First-principles data

We ran r2SCAN+rVV10 on a surface O atom (bonded to 5 Mg, and to In of the adsorbate; 0.2 Å above the adsorbate-free surface's top heavy atom) beside intact adsorbed InMe3 on bare MgO(100) surface (0.71 nm⁻² coverage) and found that its shortest O–Mg bond length is 2.15 Å, its maximum bond distance r_max(O–Mg) is 2.28 Å and its r(O_surf–In_ads) is 2.30 Å.